DFT results

Formula; Symmetry; Case; Functional; Remark; Result
LaAgGa2Al; I-4m2; -; r²SCAN; -; V/N 20.4 A^3/atom
CaMgIn (10-10); P-62m; 20.7 Å thick layer; r²SCAN; -; "mean nearest-neighbor separation 3.074 Å; slab thickness between the outermost nuclei 19.44 Å; closest atom–atom distance 2.933 Å"
Ta4CoSi; I422; (100) surface, 12.2 Å film; LDA; -; D(E) averaged from about 0.2 eV below to about 0.2 eV above EF 0.915 states/eV per atom
Au5Ag2; P-1; neutral Au-on-Ag antisite, 28-atom cell, Ag-rich; GGA-PBEsol; -; ΔEf 0.16 eV
Mg3VRh4; P4/mmm; -; PET-OMat-S (machine-learned potential); -; "Voigt–Reuss–Hill shear modulus 56.52 GPa; modulus of elasticity (Hill average) 147.4 GPa; second-order elastic constant C11 180.1 GPa; second-order elastic constant C12 108.4 GPa; second-order elastic constant C13 96.03 GPa; second-order elastic constant C33 172.2 GPa"
Hf2Ta2AlC3; P6_3/mmc; -; rSCAN; -; D(E) averaged from about 0.4 eV below to about 0.4 eV above EF 0.241 states/eV per atom
SrVCoP2 (100); I-4m2; 7.6 Å thick layer; r²SCAN; doubtful: it includes the strain energy of another functional's geometry; specific surface energy 1.45 J/m^2
Co2HfSi2; I4/mmm; Ir_Co, 1 in every 10 substituted; MACE-MPA-0 (machine-learned potential); -; energy of substitution -0.22 eV
CoPtCu; I4mm; -; EAM (force field); -; lowest q = 0 optical phonon frequency ν_opt (minus sign if imaginary) 121.7 1/cm
Ba5Pd2Bi; Fmmm; neutral V_Ba (14-fold site), 32-atom supercell, elemental reference states; BLYP; doubtful: it includes the strain energy of another functional's geometry; ΔEf 0.40 eV
MgAgCu; P4/nmm; Au_Cu, 1 in every 8 substituted; HSE; -; D(E) averaged from about 0.4 eV below to about 0.4 eV above EF 0.255 states/eV per atom
Sn2Ge2SSe7; Pm; Al_Ge (next to 2 S and 4 Se), 1 in every 4 substituted; LDA; doubtful: it includes the strain energy of another functional's geometry; energy of substitution -1.57 eV